| Formula | Space group | Method | Result |
|---|---|---|---|
| monoclinic iridium(III) bromide (IrBr3) | C2/m | rVV10 | lowest optical phonon frequency at Γ (imaginary shown as negative) 74.02 cm^-1 |
| tetragonal Ca2CuO4 | I4/mmm | TM | density of states N(E) averaged over approximately EF ± 0.2 eV 0.357 states/eV per atom |